Computed values

| compound | system | theory | remark | oxygen 1s ionisation energy referred to the adsorbate-free surface's vacuum level after calibration against a single measured line [eV] | XPS chemical shift of O 1s from the substrate component [eV] |
|---|---|---|---|---|---|
| dried amorphous SiO2 substrate with exposed, strained silicon sites and 1.4 × 10¹⁴ free OH groups per cm² | surface O atom (bonded to H and Si; donating an H bond to O; 1.9 Å below the adsorbate-free surface's top heavy atom) beside reacted iPrOH (split into C3H7O (on Si) and H (on O)), adsorption density 0.69 nm⁻² | PBEsol ΔSCF on r2SCAN+rVV10 geometries | its lab check passed, but had no case like this; one small patch, and a learned potential made the glass; the surface is metastable, as it has a lower form; other products may be lower | 537.78 | -0.39 |
| monoclinic HfO2(001) hydroxylated to 7.6 bridged OH groups/nm² | surface O atom (bonded to 2 Hf, and to Hf of the adsorbate; 0.1 Å below the adsorbate-free surface's top heavy atom; O-Hf 2.14 to 2.15 Å, O-adsorbate Hf 1.98 Å) beside the adsorbed product of the step O-H* + O-Hf(NEtMe)3* → (O)2Hf(NEtMe)2* + HNEtMe (earlier: Hf(NEtMe)4 binds at O-H and loses NEtMe as HNEtMe), adsorption density 0.95 nm⁻² | PBEsol ΔSCF on r2SCAN+rVV10 geometries | its lab check passed, but had no case like this; the product may have lower forms | 535.97 | 0.57 |